Simulation summary

With SCAN, we obtain for TiTa (space group Pm-3m) (remark: doubtful: it includes the strain energy of another functional's geometry) an energy relative to the P-3m1 phase of -40.86 meV/atom. With revTPSS, we obtain for Si1 Sn1 (space group F-43m) (remark: doubtful: it includes the strain energy of another functional's geometry) an energy relative to the P-3m1 phase of -83.47 meV/atom.